DFT results

When CdMgHF3 (Cmcm) ((001) in-plane biaxial strain of +1%) is calculated with DFT (PBEsol), the mean electron mass is 1.03 m_e.
When Al4Se3S (P3m1) (lattice fixed to that of Ga4Se3S) is calculated with r2SCAN+D3(BJ), the mean electron mass is 0.46 m_e.
When Sc2YN3 (Cmcm) (-2.25% [010] uniaxial strain, lateral dimensions fixed) is calculated with DFT (PBE), the mean electron mass is 0.36 m_e.
We ran DFT (PBEsol) on YLa3O6 (Cm) ((001) in-plane biaxial strain of +2%) and found that its mean electron mass is 1.26 m_e.